First-principles data

At the DFT (PBE) level, the (10-11) surface of NiAs-type RhBi (P63/mmc) shows a work function Φ of 4.08 eV.
At the r2SCAN meta-GGA level, a (0001)-oriented BaTh2As3 surface (#164) shows a work function Φ of 1.83 eV.
At the DFT (PBE) level, a (0001)-oriented LiW2P3 surface (#194) shows a work function Φ of 2.81 eV.
According to r2SCAN meta-GGA, the (01-12) surface of LaAl2Si2 (P-3m1) has a work function Φ of 4.09 eV.
According to DFT (PBE), a (0 1 0)-oriented Th2ZrNi4 surface (#71) (non-spin-polarized) has a work function Φ of 2.77 eV.
According to DFT (PBE), a (1 0 0)-oriented AcSb surface (#225) has a work function Φ of 3.69 eV.
At the DFT (PBE) level, the (100) surface of Cs4LiSiO4 (I-4) shows a work function Φ of 1.43 eV.
At the DFT (PBE) level, a (10-10)-oriented Y5CuPb3 surface (#193) shows a work function Φ of 3.86 eV.